Simulation summary

| crystal | case | functional | remark | result |
|---|---|---|---|---|
| the reaction Al(N(CH3)2)(Cp)* → Al(N(CH3)2)* + (Cp)* on Al-terminated NiAl(100) | - | r2SCAN+rVV10//rev-vdW-DF2 | this method puts whole depositions too far uphill; an adsorbate's ring lies on the surface, and has nearly left its metal | reaction energy (each species adsorbed separately) -0.43 eV |
| Ta(110) with a terrace Cl density of 4.9 per nm² | etch step *TaCl2 + *Cl → TaCl3(g) (the Ta is an adatom, and takes Cl from the terrace), 1.23 nm² cell | r2SCAN+rVV10 | not checked against measurements; the product is barely a minimum | reaction energy (to the adsorbed products, before desorption) 0.39 eV; desorption energy of the gaseous product 4.69 eV |